First-principles data

crystal	case	method	remark	Ni-O distance in the transition state (breaking bond) [Å]	net Bader charge on the adsorbate in the transition state [e]	zero-point correction to the forward barrier [eV]
reaction Ni(dmap)2* → Ni(dmap)* + dmap* on Ni/Si-terminated NiSi(111) precovered with 3.9 CH3 per nm²	1.54 nm² cell, dmap: 1-dimethylamino-2-propoxide	rev-vdW-DF2	the barrier may be far too high, as the path may not begin at the reactant's lowest pose; the saddle has no imaginary mode on a rigid slab; the layer rearranges into a higher form than its reference, and a lower one may exist; DFT didn't follow the whole path	2.56	-1.54	0.02